DFT results

formula  system  functional  remark  result
the reaction CH3* → CH2* + H* on Al-terminated Al3Ta(110)  -  r²SCAN+rVV10//rev-vdW-DF2  the same calculation in rev-vdW-DF2 missed its lab check  activation barrier from the adsorbed reactant 1.48 eV
the reaction Si3H8* → SiH3SiHSiH3* + H* on Si-terminated tetragonal MoSi2(112)  -  RPBE//rev-vdW-DF2  the reactant is unbound in this method, so this means little  activation barrier from the adsorbed reactant 0.43 eV
reaction Ti(N(CH3)2)(NH3)* → Ti(HN(CH3)2)(NH2)* on N/Ti-terminated TiN(100)  -  r²SCAN+rVV10//rev-vdW-DF2  the same calculation in rev-vdW-DF2 missed its lab check  activation barrier from the adsorbed reactant 1.17 eV
*CH3CH → *CH2CH + *H on Mo3Si(110) (Si-terminated)  -  RPBE//rev-vdW-DF2  -  activation barrier from the adsorbed reactant 0.68 eV
*BHF → *BH + *F over Mo(110)  -  r²SCAN+rVV10//rev-vdW-DF2  the same calculation in rev-vdW-DF2 missed its lab check  activation barrier from the adsorbed reactant 1.16 eV
surface reaction Al(C2H5)F2_ads → Al(C2H5)F_ads + F_ads on RhAl(110), Al/Rh termination  -  rev-vdW-DF2  this method missed its lab check  activation barrier from the adsorbed reactant 0.64 eV; energy of the transition state relative to the gas-phase reactant -1.29 eV
decomposition of surface-bound Nb(CO) to Nb* and CO* on Si-terminated NbSi2 (10-12)  -  r²SCAN+rVV10//rev-vdW-DF2  the same calculation in rev-vdW-DF2 missed its lab check; the surface itself rearranges  activation barrier from the adsorbed reactant 0.90 eV
SiCl3CH2CHCH2* → SiCl2CH2CHCH2* + Cl* step on the Si-terminated IrSi(011) slab (axes b < a < c)  -  optB88-vdW//rev-vdW-DF2  the same calculation in rev-vdW-DF2 missed its lab check  activation barrier from the adsorbed reactant 0.98 eV; energy of the transition state relative to the gas-phase reactant -0.31 eV
splitting of chemisorbed SiI3 into adsorbed SiI2 and an iodine adatom on Si-terminated C54-type TiSi2(111)  -  RPBE//rev-vdW-DF2  -  activation barrier from the adsorbed reactant 0.02 eV
CH3N(CH2)CH2C(CH3)(O)O(ads) → CH3N(CH2)CH2(ads) + CH3C(O)O(ads) on Cu(111)  -  r²SCAN+rVV10//rev-vdW-DF2  the same calculation in rev-vdW-DF2 missed its lab check  activation barrier from the adsorbed reactant 0.69 eV
N2H4* → NH2NH* + H* on the Mo/N-terminated β-Mo2N(001) surface  -  optB88-vdW//rev-vdW-DF2  the same calculation in rev-vdW-DF2 missed its lab check  activation barrier from the adsorbed reactant 0.61 eV; energy of the transition state relative to the gas-phase reactant -1.18 eV
reaction Ru(C6H6)(chd)* → Ru(cyclo[CH2CHCHCHCHCH])(C6H6)* + H* on Ru(0001) precovered with 10.1 H per nm²  1.59 nm² cell, chd: 1,3-cyclohexadiene  rev-vdW-DF2  this method missed its lab check on clean surfaces' barriers; the search may have missed a lower arrangement of the layer  activation barrier from the adsorbed reactant 1.17 eV; energy of the transition state less that on the clean surface, both relative to the gas 0.24 eV
*CH3NC(CH3)NCH2 → *CH3NC(CH3)NCH + *H over Rh(111)  -  r²SCAN+rVV10//rev-vdW-DF2  the same calculation in rev-vdW-DF2 missed its lab check; the slab's lower magnetic state isn't used  activation barrier from the adsorbed reactant 0.59 eV; energy of the transition state relative to the gas-phase reactant -2.85 eV
CHNH* → HCN* + H* on the Al-terminated θ-CuAl2(001) surface  -  optB88-vdW//rev-vdW-DF2  the same calculation in rev-vdW-DF2 missed its lab check  activation barrier from the adsorbed reactant 1.58 eV
splitting of chemisorbed Ir(CH2CCH2) into a iridium adatom and adsorbed CH2CCH2 on Ir(111)  -  optB88-vdW//rev-vdW-DF2  the same calculation in rev-vdW-DF2 missed its lab check  activation barrier from the adsorbed reactant 0.56 eV
reaction Al(iPr-amd)Cl* → AlCl* + iPr-amd* on Al/Co-terminated CoAl(110)  iPr-amd: N,N'-diisopropylacetamidinate  r²SCAN+rVV10//rev-vdW-DF2  the same calculation in rev-vdW-DF2 missed its lab check; the program warned about an electronic state; the slab's lower magnetic state isn't used  activation barrier from the adsorbed reactant 0.83 eV
reaction Ni(Me-amd)* → Ni* + Me-amd* on Al/Ni-terminated NiAl(110) precovered with 5.3 Al(CH3) per nm²  0.94 nm² cell, Me-amd: N,N'-dimethylacetamidinate  optB88-vdW//rev-vdW-DF2  the same calculation in rev-vdW-DF2 missed its lab check on clean surfaces' barriers; an adsorbed state may be short-lived; the saddle has no imaginary mode on a rigid slab  activation barrier from the adsorbed reactant 0.43 eV; reverse activation barrier from the separately adsorbed products 1.02 eV
CH2OH* dissociation into CH2* and OH* on the Al/Ir-terminated IrAl(110) surface  -  rev-vdW-DF2  this method missed its lab check  activation barrier from the adsorbed reactant 0.45 eV
*SiHN(CH3)2 decomposition to *N(CH3)2 + *SiH over the Si-terminated (021) facet of ZrSi2 (lattice constants c < a < b)  -  r²SCAN+rVV10//rev-vdW-DF2  the same calculation in rev-vdW-DF2 missed its lab check  activation barrier from the adsorbed reactant 0.43 eV
the reaction Pt(CH3C(O)CHC(CH2)O)* → Pt* + CH3C(O)CHC(CH2)O* on Pt(111)  -  RPBE//rev-vdW-DF2  -  activation barrier from the adsorbed reactant 0.95 eV
cyclo[CH(SiCl)CHCHCHCH]_ads → Cp_ads + SiCl_ads on the Si-terminated (011) facet of RhSi (MnP prototype, cell axes b < a < c)  -  optB88-vdW//rev-vdW-DF2  the same calculation in rev-vdW-DF2 missed its lab check  activation barrier from the adsorbed reactant 0.74 eV
the reaction cyclo[CH(SiI2)CHCHCHCH]* → (Cp)* + SiI2* on Si-terminated NiSi2(111)  -  optB88-vdW//rev-vdW-DF2  the same calculation in rev-vdW-DF2 missed its lab check; a reactant or product has no intact minimum  activation barrier from the adsorbed reactant 1.38 eV
reaction Ta(N(CH3)2)3N* → Ta(N(CH3)2)2N* + N(CH3)2* on N-terminated ε-TaN(10-11)  -  optB88-vdW//rev-vdW-DF2  the same calculation in rev-vdW-DF2 missed its lab check  activation barrier from the adsorbed reactant 0.26 eV
the reaction CCCC* → 2 C2* on Si-terminated CoSi2(111)  -  rev-vdW-DF2  this method missed its lab check; the surface itself rearranges  activation barrier from the adsorbed reactant 0.71 eV
*SiF4 → *SiF3 + *F on t-WSi2(112) (tetragonal phase, Si-terminated)  -  optB88-vdW//rev-vdW-DF2  the same calculation in rev-vdW-DF2 missed its lab check; DFT didn't follow the whole path  activation barrier from the adsorbed reactant 0.90 eV; energy of the transition state relative to the gas-phase reactant 0.61 eV
surface reaction CH3N(CH2)CH3(a) → N(CH3)2(a) + CH2(a) over Al-terminated TiAl(110) (γ phase)  -  RPBE//rev-vdW-DF2  -  activation barrier from the adsorbed reactant 0.91 eV
dissociation of Al(N(CH3)2)3I* into Al(N(CH3)2)3* and I* on Al/Sc-terminated Al3Sc(111)  -  r²SCAN+rVV10//rev-vdW-DF2  the same calculation in rev-vdW-DF2 missed its lab check  activation barrier from the adsorbed reactant 0.38 eV
reaction ring-C6* → chain-C6* on Co/Si-terminated CoSi(100)  chain-C6: a chain of bare carbon atoms, ring-C6: a ring of bare carbon atoms  optB88-vdW//rev-vdW-DF2  the same calculation in rev-vdW-DF2 missed its lab check; the surface itself rearranges; the barrier may be too low, as DFT didn't follow the whole path  activation barrier from the adsorbed reactant 0.59 eV